First-principles data

The (110) surface of NbCo2Al3 (P4/mmm) (8.0 Å film) was studied in DFT (PBEsol), where its work function equals 4.6 eV.
Substitutional C on the N site (C_N) (site 8 of 8) in Ga3AlN4 (P3m1, no. 156) (12.5% C substitution) was studied in DFT (PBEsol) (remark: doubtful), where its net spin magnetic moment per cell equals 0.174 μ_B and its maximum atom-resolved spin moment equals 0.079 μ_B.
Within EAM (force field), CoAg3Cu2 (C2/m, no. 12) is found to have a bulk elastic modulus of 122 GPa.
Ba2SnPbRh2Ge4 (Amm2, no. 38) was studied in DFT (PBEsol), where its polycrystalline longitudinal sound velocity equals 4.041 km s⁻¹, its S-wave velocity of the polycrystalline material equals 2.167 km s⁻¹ and its Debye temperature (elastic) equals 254.3 K.